DFT results

- normal spinel magnesium aluminium oxide, -2.4% equibiaxial strain in (111), other strain components zero: optB88-vdW computed band gap 5.99 eV
- Mg6Cu2AuBi3 (Immm): r²SCAN volume 22.1 Å³ per atom